Computed values

Within DFT-r2SCAN, Tl3AsO4 (P-43m) is found to have a formation energy of -1.04 eV/atom. Within DFT-r2SCAN, NaCaYF6 (P-6) is found to have a magnetic moment of 0.00 μ_B/atom.